DFT results

At the r²SCAN with semicore states level, an O atom (bonded to 2 In and 2 Ga at 1.92 to 2.25 Å) in amorphous phase of InGaZnO4 (3 K/ps quench) (defect-free, melt-quenched sample 1) (remark: such values missed their lab check; a learned potential made the glass) shows a quadrupole coupling C_Q of ¹⁷O of -1.63 MHz.